Calculated properties

We ran HSE on a substitutional Na impurity at the B site in zinc-blende BP (space group No. 216) and found that its shortest Na–P separation, defect charge -2 is 2.26 Å and its off-center displacement of Na (charge state -2) is 0.67 Å.
When the gas-phase dissociative electron attachment e⁻ + TiCl3(NMe2) → TiCl3⁻ + NMe2 is calculated with ωB97M-V//ωB97X-D3(BJ) (remark: not checked against measurements), the thermochemical reaction threshold ΔE(0 K) is 0.71 eV.
We ran PBEsol on r2SCAN+rVV10 geometries on a wurtzite-phase Al0.67Sc0.33N(0001) layer between two platinum (111) contacts held at the same potential (8 cation planes thick, ordered alloy with zigzag chains of the rarer cation, fcc Pt strained to fit the film, abrupt single-domain model, with 2/3 N added for each outermost cation at its top interface, polarized away from the top interface) (remark: not checked against measurements; an electrode reconstructed; includes any change in the interface's reconstruction) and found that its uncorrected E_form relative to the stoichiometric interface, with the nitrogen chemical potential set by N2 at 0 K is 1.05 eV per N added.
When the etch step (*O)3SiF + HCl(g) → (*O)2SiClF + *OH (HCl breaking the Si-O back bond) on SiO2(101) (α-cristobalite, 4.9 F/nm²) (simulation box with 1.63 nm² in-plane area) is calculated with r2SCAN+rVV10 (remark: so low a frequency is only rough), the lower limit on the imaginary-mode frequency νi at the saddle point is 174 cm⁻¹.